First-principles data

r2SCAN predicts that MgAu5 (space group C2/m) has an Au 5d orbital occupancy per atom of 9.8 and a centroid of the occupied Au 5d PDOS (E$_F$ = 0) of -4.59 eV.
r2SCAN predicts that Ag3 Ba2 In1 (space group Cm, No. 8) has a Ba 5p orbital occupancy per atom of 6.0, a centroid of the occupied Ba 5p PDOS (E$_F$ = 0) of -14.06 eV, an Ag 4d orbital occupancy per atom of 9.9, a centroid of the occupied Ag 4d PDOS (E$_F$ = 0) of -4.77 eV, an In 5s orbital occupancy per atom of 1.6 and a centroid of the occupied In 5s PDOS (E$_F$ = 0) of -5.31 eV.
r2SCAN+U predicts that Cd1 Cs4 F12 Ni3 (space group R$\bar{3}$m, No. 166) has a F 2p orbital occupancy per atom of 5.8 and a F 2p-band center vs. VBM (occupied states) of -2.35 eV.
r2SCAN+rVV10 gives Au1 Br1 Hg3 (space group R$\bar{3}$m, No. 166) an Au 5d orbital occupancy per atom of 9.7, a centroid of the occupied Au 5d PDOS (E$_F$ = 0) of -4.52 eV, a Hg 5d orbital occupancy per atom of 10, a centroid of the occupied Hg 5d PDOS (E$_F$ = 0) of -6.74 eV, a Br 4p orbital occupancy per atom of 5.7 and a centroid of the occupied Br 4p PDOS (E$_F$ = 0) of -2.40 eV.
r2SCAN predicts that Mn2 N1 Ni1 Pt1 (space group P4/mmm, No. 123) has a Mn 3d orbital occupancy per atom of 5.4, a centroid of the occupied Mn 3d PDOS (E$_F$ = 0) of -3.23 eV, a Ni 3d orbital occupancy per atom of 8.7, a centroid of the occupied Ni 3d PDOS (E$_F$ = 0) of -1.96 eV, a Pt 5d orbital occupancy per atom of 9.2 and a centroid of the occupied Pt 5d PDOS (E$_F$ = 0) of -3.30 eV.
r2SCAN gives In2 Ni9 Sc1 (space group R$\bar{3}$m, No. 166) an In 5p orbital occupancy per atom of 2.4 and a centroid of the occupied In 5p PDOS (E$_F$ = 0) of -4.30 eV.
r2SCAN predicts that Ag1 O1 Sc1 Y2 (space group P4/mmm, No. 123) has an Y 4d orbital occupancy per atom of 2.1, a centroid of the occupied Y 4d PDOS (E$_F$ = 0) of -1.84 eV, a Sc 3d orbital occupancy per atom of 1.7, a centroid of the occupied Sc 3d PDOS (E$_F$ = 0) of -1.78 eV, an Ag 4d orbital occupancy per atom of 9.7 and a centroid of the occupied Ag 4d PDOS (E$_F$ = 0) of -4.87 eV.
r2SCAN predicts that La3 Pd1 Zn1 (space group C2/m, No. 12) has a Zn 3d orbital occupancy per atom of 9.9 and a centroid of the occupied Zn 3d PDOS (E$_F$ = 0) of -6.96 eV.
r2SCAN gives C4 Cr16 Si1 (space group C2/m, No. 12) a Cr 3d orbital occupancy per atom of 5.1, a centroid of the occupied Cr 3d PDOS (E$_F$ = 0) of -2.38 eV, a Si 3p orbital occupancy per atom of 3.0, a centroid of the occupied Si 3p PDOS (E$_F$ = 0) of -4.31 eV, a C 2p orbital occupancy per atom of 3.4 and a centroid of the occupied C 2p PDOS (E$_F$ = 0) of -4.92 eV.
r2SCAN gives NaInSi2O6 (space group C2/c) an O 2p orbital occupancy per atom of 5.1 and an O 2p-band center vs. VBM (occupied states) of -2.43 eV.
r2SCAN+rVV10 predicts that Cu1 Te3 Tl1 Zr1 (space group P2$_1$/m, No. 11) has a Tl 6s orbital occupancy per atom of 1.9, a Tl 6s-band center vs. VBM (occupied states) of -5.40 eV, a Tl 6p orbital occupancy per atom of 1.1, a Cu 3d orbital occupancy per atom of 9.8, a Cu 3d-band center vs. VBM (occupied states) of -2.80 eV and a Zr 4d orbital occupancy per atom of 2.9.
r2SCAN predicts that Rb2ScInO4 (space group P-3m1) has an In 5p orbital occupancy per atom of 0.8, an In 5p-band center vs. VBM (occupied states) of -2.37 eV, an O 2p orbital occupancy per atom of 5.1 and an O 2p-band center vs. VBM (occupied states) of -1.32 eV.
r2SCAN+rVV10 gives C$_{22}$H$_{32}$N$_2$NiO$_{10}$ (space group P1, No. 1) a C 2p orbital occupancy per atom of 2.7, a C 2p-band center vs. VBM (occupied states) of -5.34 eV, an O 2p orbital occupancy per atom of 4.8 and an O 2p-band center vs. VBM (occupied states) of -4.62 eV.
r2SCAN predicts that CrTeS (space group F-43m) has a S 3p orbital occupancy per atom of 4.5 and a centroid of the occupied S 3p PDOS (E$_F$ = 0) of -3.27 eV.
r2SCAN predicts that Al3 Nb12 Zn1 (space group Pmmm, No. 47) has a Nb 4d orbital occupancy per atom of 4.3, a centroid of the occupied Nb 4d PDOS (E$_F$ = 0) of -1.86 eV, a Zn 3d orbital occupancy per atom of 9.9, a centroid of the occupied Zn 3d PDOS (E$_F$ = 0) of -7.10 eV, an Al 3p orbital occupancy per atom of 2.2 and a centroid of the occupied Al 3p PDOS (E$_F$ = 0) of -2.54 eV.
r2SCAN+U predicts that Cr1 Li2 O2 (space group Immm, No. 71) has a Cr 3d orbital occupancy per atom of 4.4, a Cr 3d-band center vs. VBM (occupied states) of -1.42 eV, an O 2p orbital occupancy per atom of 5.3 and an O 2p-band center vs. VBM (occupied states) of -3.60 eV.
r2SCAN+rVV10 predicts that EuAu$_3$(CN)$_6$·3H$_2$O (space group P6$_3$/mcm, No. 193) has a C 2p orbital occupancy per atom of 2.6, a centroid of the occupied C 2p PDOS (E$_F$ = 0) of -4.28 eV, an O 2p orbital occupancy per atom of 5.0, a centroid of the occupied O 2p PDOS (E$_F$ = 0) of -5.00 eV, a N 2p orbital occupancy per atom of 3.6 and a centroid of the occupied N 2p PDOS (E$_F$ = 0) of -3.78 eV.
r2SCAN gives Gd1 Ge1 Pt1 (space group Pnma, No. 62) a Gd 5d orbital occupancy per atom of 2.1, a centroid of the occupied Gd 5d PDOS (E$_F$ = 0) of -2.89 eV, a Gd 4f orbital occupancy per atom of 7.1, a centroid of the occupied Gd 4f PDOS (E$_F$ = 0) of -5.22 eV, a Pt 5d orbital occupancy per atom of 8.9 and a centroid of the occupied Pt 5d PDOS (E$_F$ = 0) of -3.65 eV.
r2SCAN+rVV10 gives Fr1 Pd2 S3 (space group R$\bar{3}$m, No. 166) a Pd 4d orbital occupancy per atom of 8.8, a Pd 4d-band center vs. VBM (occupied states) of -2.48 eV, a S 3p orbital occupancy per atom of 4.6 and a S 3p-band center vs. VBM (occupied states) of -2.57 eV.
r2SCAN predicts that Ge5 Ir3 Y2 (space group Cmc2$_1$, No. 36) has a Ge 4p orbital occupancy per atom of 2.7 and a centroid of the occupied Ge 4p PDOS (E$_F$ = 0) of -3.67 eV.
r2SCAN predicts that Au1 Ca3 Pd3 (space group Cmcm, No. 63) has a Pd 4d orbital occupancy per atom of 9.6, a centroid of the occupied Pd 4d PDOS (E$_F$ = 0) of -2.75 eV, an Au 5d orbital occupancy per atom of 9.8 and a centroid of the occupied Au 5d PDOS (E$_F$ = 0) of -4.47 eV.
r2SCAN gives Cu4 Mn1 Pd3 (space group I4/mmm, No. 139) a Mn 3d orbital occupancy per atom of 5.5, a centroid of the occupied Mn 3d PDOS (E$_F$ = 0) of -3.45 eV, a Pd 4d orbital occupancy per atom of 9.5, a centroid of the occupied Pd 4d PDOS (E$_F$ = 0) of -3.01 eV, a Cu 3d orbital occupancy per atom of 9.8 and a centroid of the occupied Cu 3d PDOS (E$_F$ = 0) of -2.68 eV.
r2SCAN+U+rVV10 predicts that MnBr2·4H2O (space group P21/c) has a Mn 3d orbital occupancy per atom of 5.2, a Mn 3d-band center vs. VBM (occupied states) of -2.20 eV, an O 2p orbital occupancy per atom of 5.0, an O 2p-band center vs. VBM (occupied states) of -5.29 eV, a H 1s orbital occupancy per atom of 0.4 and a H 1s-band center vs. VBM (occupied states) of -7.95 eV.
r2SCAN+U gives cesium iron pyrophosphate (space group P2$_1$/c, No. 14) an O 2p orbital occupancy per atom of 5.1 and an O 2p-band center vs. VBM (occupied states) of -2.85 eV.
r2SCAN predicts that Au5 F21 Ho2 (space group P$\bar{1}$, No. 2) has a Ho 5d orbital occupancy per atom of 0.9, a Ho 5d-band center vs. VBM (occupied states) of -3.87 eV, an Au 5d orbital occupancy per atom of 8.6, an Au 5d-band center vs. VBM (occupied states) of -2.74 eV, a F 2p orbital occupancy per atom of 5.5 and a F 2p-band center vs. VBM (occupied states) of -2.86 eV.
r2SCAN predicts that Cu1 La1 Pt4 (space group P$\bar{6}$m2, No. 187) has a La 5d orbital occupancy per atom of 2.0, a centroid of the occupied La 5d PDOS (E$_F$ = 0) of -3.45 eV, a La 4f orbital occupancy per atom of 0.2, a centroid of the occupied La 4f PDOS (E$_F$ = 0) of -2.32 eV, a Pt 5d orbital occupancy per atom of 9.0 and a centroid of the occupied Pt 5d PDOS (E$_F$ = 0) of -3.44 eV.
r2SCAN+rVV10 predicts that C$_{17}$H$_{14}$N$_4$OS (space group P$\bar{1}$, No. 2) has a C 2p orbital occupancy per atom of 2.7, a C 2p-band center vs. VBM (occupied states) of -5.21 eV, a H 1s orbital occupancy per atom of 0.7, a H 1s-band center vs. VBM (occupied states) of -5.92 eV, an O 2p orbital occupancy per atom of 4.6 and an O 2p-band center vs. VBM (occupied states) of -3.21 eV.
r2SCAN+rVV10 gives C$_{20}$H$_{24}$Cd$_2$Cl$_4$N$_2$O$_4$ (space group P$\bar{1}$, No. 2) a C 2p orbital occupancy per atom of 2.8, a C 2p-band center vs. VBM (occupied states) of -5.40 eV, an O 2p orbital occupancy per atom of 4.8, an O 2p-band center vs. VBM (occupied states) of -4.08 eV, a Cl 3p orbital occupancy per atom of 5.7 and a Cl 3p-band center vs. VBM (occupied states) of -2.17 eV.
r2SCAN gives Ga2 In1 Mg1 (space group Pmmn, No. 59) an In 5s orbital occupancy per atom of 1.3, a centroid of the occupied In 5s PDOS (E$_F$ = 0) of -4.51 eV, an In 5p orbital occupancy per atom of 1.7, a centroid of the occupied In 5p PDOS (E$_F$ = 0) of -3.98 eV, a Ga 4s orbital occupancy per atom of 1.4 and a centroid of the occupied Ga 4s PDOS (E$_F$ = 0) of -5.63 eV.
r2SCAN+U predicts that Al1 Fe1 Mg1 O4 (space group Imma, No. 74) has a Fe 3d orbital occupancy per atom of 5.7, a Fe 3d-band center vs. VBM (occupied states) of -5.25 eV, an Al 3p orbital occupancy per atom of 0.7, an Al 3p-band center vs. VBM (occupied states) of -3.77 eV, an O 2p orbital occupancy per atom of 5.3 and an O 2p-band center vs. VBM (occupied states) of -2.42 eV.
r2SCAN predicts that Gd1 Pd1 Zn1 (space group P$\bar{6}$2m, No. 189) has a Zn 3d orbital occupancy per atom of 10 and a centroid of the occupied Zn 3d PDOS (E$_F$ = 0) of -7.24 eV.
r2SCAN+rVV10 gives ordered In$_{3.75}$Ga$_{0.25}$Bi (space group P4/mmm, No. 123) a Ga 4p orbital occupancy per atom of 1.7, a centroid of the occupied Ga 4p PDOS (E$_F$ = 0) of -3.65 eV, a Bi 6s orbital occupancy per atom of 1.8, a centroid of the occupied Bi 6s PDOS (E$_F$ = 0) of -10.59 eV, a Bi 6p orbital occupancy per atom of 3.0 and a centroid of the occupied Bi 6p PDOS (E$_F$ = 0) of -2.85 eV.